Computed values

r²SCAN+rVV10 predicts that the etch step (*O)2SiF2 + CF4(g) → (*O)SiF3 + *OCF3 (CF4 breaking the Si-O back bond) on F/SiO2(0001) (α-quartz, F coverage 9.7 nm⁻²) (1.44 nm² cell) has a new Si-F bond length in the product of 1.56 angstrom and a new O-C bond length in the product of 1.35 angstrom.
r²SCAN+rVV10 gives the etch step (*N)2(*NH)SiF + CH3F(g) → (*N)2SiF2 + *NH(CH3) (CH3F breaking the Si-N back bond (to *NH)) on β-Si3N4(0001) with 6.0 F and 6.0 NH per nm² (1.50 nm² cell) a new Si-F bond length in the product of 1.60 angstrom and a new N-C bond length in the product of 1.49 angstrom.
r²SCAN+rVV10 predicts that the etch step (*Ge)(*Si)SiF2 + HF(g) → (*Ge)SiF3 + *SiH (HF breaking the Si-Si back bond; once the site has reacted with 1 F2) on Si0.5Ge0.5(100)-(2×1), with one F on each dimer atom (at the Si that starts bonded to F at 1.59, F at 1.59, Si at 2.34 and Ge at 2.38 Å, whose 2.34 Å bond breaks, 1.22 nm² cell) (remark: one random arrangement of the alloy) has a new Si-F bond length in the product of 1.59 angstrom and a new Si-H bond length in the product of 1.49 angstrom.
r²SCAN+rVV10 predicts that the etch step (*Si)2(*SiCl)SiCl + HF(g) → (*Si)2(*SiCl)SiF + HCl(g) (HF replacing Cl) on Cl-terminated Si(100)-(2×1) (one Cl per dimer atom) (1.18 nm² cell) has a new Si-F bond length in the product of 1.60 angstrom.